Simulation summary

At the rev-vdW-DF2 level, the transition state for N diffusion into Al/Rh-terminated RhAl(110) (1.3 N/nm², most stable surface site ↔ most stable subsurface site within the top 2.15 Å) shows a height of N above the clean surface's top atoms of -0.31 Å, a distance from N to the nearest Al of 1.81 Å, a distance from N to the nearest Rh of 1.98 Å and a Bader charge of N of -1.49 e.